Computed values

RPBE gives near-interface trivalent silicon (two Si back bonds, one O back bond), Al2O3 on Si(001) (0.6 Å into the Si from interface 2, the lower (001) face of Si against Al2O3, total charge 0, reaction: Si-H → bare Si + H in a nearby bond) (remark: one path at one site in one model; the same calculation in HSE06 missed its lab check) an activation energy of the forward reaction of 2.51 eV, a reverse activation energy of 0.52 eV and a ΔE = E_final − E_initial of 1.99 eV. HSE06 on r2SCAN+rVV10 geometries gives monolayer GaSe-type AlS on a polar monolayer of α-In2Se3 (2×2 on √3×√3 cells, rotated by 30°, the polar layer strained to fit, the polar layer's dipole away from GaSe-type AlS, which lies on its sixfold side) (remark: not checked against measurements) a valence band offset (GaSe-type AlS's edge minus the polar layer's) of 0.348 eV, a valence band edge of GaSe-type AlS relative to the vacuum below the polar layer of -5.368 eV, a conduction band offset (GaSe-type AlS's edge minus the polar layer's) of 1.517 eV and a conduction band edge of GaSe-type AlS relative to the vacuum below the polar layer of -2.683 eV. rev-vdW-DF2 predicts that Al(C2H5)F2 adsorbed on the Al/Rh termination of RhAl(110) has a shortest Al–Rh bond length between adsorbate and surface of 2.47 Å, a shortest bond from adsorbate Al to surface Al of 2.87 Å, a shortest F–Al bond length between adsorbate and surface of 1.91 Å, a d(Al–C) in the adsorbate of 1.96 Å, an internal C-C bond length of the adsorbate of 1.54 Å and a longest intra-adsorbate Al-F bond length of 1.84 Å. HSE06 gives a bismuth-for-silicon substitution in β-Si3N4 (space group P63/m) (charge-state-specific ground-state geometry) (remark: the supercell may bias an open shell's anisotropy; not checked against measurements) a (-1/-2) charge transition level above the VBM at -1.5% hydrostatic volume change of 4.869 eV, a (-1/-2) charge transition level above the VBM at +1.5% hydrostatic volume change of 4.826 eV, an ε(-1/-2) − E_VBM at -2% biaxial (001) strain of 4.893 eV, an ε(-1/-2) − E_VBM at +2% biaxial (001) strain of 4.796 eV, a CTL (-1/-2) from the valence band edge at -1% strain, [100] uniaxial loading, most favourable orientation of 4.888 eV and a CTL (-1/-2) from the valence band edge at +1% strain, [100] uniaxial loading, most favourable orientation of 4.856 eV.